Computed values

Formula & System & Functional & E_vac − EF [eV] \\
\hline
LaPt & (110) film, about 13 Å thick, with Gd for the outermost La & r²SCAN & 3.52 \\